{"formula": "LaCuSi3", "sg": "I4mm", "xc": "LDA", "remark": "doubtful: it includes the strain energy of another functional's geometry", "formation energy per atom [eV/atom]": -0.47}
{"formula": "BaMgBiF", "sg": "P4/nmm", "case": "+2% biaxial strain in the (001) plane, other dimensions held", "xc": "r2SCAN+D3(BJ)", "static dielectric constant κ": 16.5}